Computed values

HSE06 gives Ge on S's site in galena (PbS) (space group Fm-3m) a r$_{min}$(Ge–S), charge state q = +2 of 2.31 Å, a magnitude of the Ge displacement from its lattice site for defect charge +2 of 0.83 Å, a r$_{min}$(Ge–Pb), charge state q = -1 of 2.89 Å and a magnitude of the Ge displacement from its lattice site for defect charge -1 of 0.00 Å.